Calculated properties

compound & symmetry & system & functional & remark & result \\
\hline
Y4Zr3O12 & P-1 & - & r2SCAN meta-GGA & - & volume 13 Å³ per atom \\
As3 Rh6 Sb1 Sr1 & P-6m2 & neutral arsenic-on-rhodium antisite defect (4-fold site), 33 atoms/cell & r2SCAN meta-GGA & - & mean outward shift of the defect site's first shell of neighbours 0.138 Å; largest shift of a host atom 0.203 Å \\
beryllia & P6₃/m & (0001) facet, t_film = 4.1 Å & DFT (PBEsol) & - & ionization potential 7.2 eV \\
Al2 Fe1 Mn4 V1 & P4/mmm & - & mBEEF & doubtful: it includes the strain energy of another functional's geometry & energy of mixing from Mn2FeAl and Mn2VAl in the Fm-3m structure 34.30 meV/atom \\
Cu2 Se4 Sn1 Tl2 & Fmm2 & neutral thallium-on-tin antisite defect, 36 atoms/cell & r2SCAN meta-GGA & - & mean outward shift of the defect site's first shell of neighbours 0.115 Å; largest shift of a host atom 0.121 Å \\
Mo2 S8 Ta1 Ti1 & P-6m2 & - & vdW-DF2 & - & density of states within about 0.4 eV of the Fermi level 0.342 states/eV per atom \\
ordered ZnS₀.₇₅Te₀.₂₅ & P-4m2 & neutral vacancy on the tellurium sublattice, relative to the pure elements, supercell of 32 atoms & r²SCAN-L & doubtful: it includes the strain energy of another functional's geometry & defect formation energy 2.6 eV \\
Co1 Mn1 Ta2 & P4/mmm & neutral vacancy on the manganese sublattice, 32 atoms/cell & r2SCAN meta-GGA & - & mean outward shift of the defect site's first shell of neighbours -0.048 Å; largest shift of a host atom 0.048 Å \\